Computed values

1. hexagonal close-packed Ni, relaxed from hcp: PBEsol D(EF) 2.117 states/eV per atom, Fermi velocity averaged over the Fermi surface 2.088 10⁵ m/s, spin polarization ratio near the Fermi energy -84.69 %, largest atomic spin magnetic moment 0.612 Bohr magnetons, E − E_fcc 26.44 meV atom⁻¹ [observed: Ni (fcc, Fm-3m): ordered moment = 0.6 μB (for Ni, 0 K, neutron diffraction)]
2. CdTe (P6_3/mmc, hexagonal): PBE D(EF) 0.240 states/eV per atom, Fermi velocity averaged over the Fermi surface 4.112 10⁵ m/s, G_Hill 7.47 GPa, VRH Young's modulus 21.25 GPa, relative energy vs. the wurtzite polymorph 199.1 meV atom⁻¹, Poisson's ratio (Voigt–Reuss–Hill average) 0.423 [observed: CdTe (F-43m): shear modulus = 13.9 GPa (polycrystal), Young's modulus = 36.5 GPa, Poisson's ratio = 0.4]
3. SrCd2Sb2 (P-3m1, trigonal): PBE D(EF) 0.026 states/eV per atom
4. W2NbC3 (P-3m1, trigonal): PW91 D(EF) 0.424 states/eV per atom